DFT results

TlSbP<sub>2</sub>S<sub>6</sub> in P2<sub>1</sub>, monoclinic, cadmium on the thallium site, 1 in every 4 substituted | DFT-PBEsol | cell spin magnetic moment 1 Bohr magnetons | maximum site-projected spin moment 0.264 Bohr magnetons
CsAsH<sub>2</sub> in Cm, monoclinic, neutral missing arsenic atom, 48-atom supercell | DFT (r2SCAN) (remark: doubtful: the moment doesn't fit the electron count, so bands are partly filled on this k-mesh) | cell spin magnetic moment 0.749 Bohr magnetons | maximum site-projected spin moment 0.024 Bohr magnetons